Calculated properties

Task: estimate the rev-vdW-DF2 result for SiFCH<sub>3</sub>(ads) on Si-terminated TiSi<sub>2</sub>(111), C54 phase.
Answer: shortest adsorbate-to-substrate Si–Ti bond distance 2.53 Å, shortest bond between an Si atom of the adsorbate and an Si atom of the surface 2.57 Å, C–H bond length in the adsorbate 1.10 Å, C–Si bond length in the adsorbate 1.88 Å and Si–F bond length in the adsorbate 1.63 Å